Simulation summary

DFT (PBEsol) predicts that Ba3GeO (space group Pm-3m, #221) has an average volume per atom of 30 Å^3/atom.
DFT (PBEsol) gives Sn3Si3Ge8 (space group Cm) an average volume per atom of 24 Å^3/atom.
DFT (PBEsol) predicts that TiNiSi-type MnCoGe has an average volume per atom of 12 Å^3/atom.
SevenNet-0 (machine-learned potential) gives BaSrAl2Nb2O10 (space group C2, #5) an average volume per atom of 14 Å^3/atom.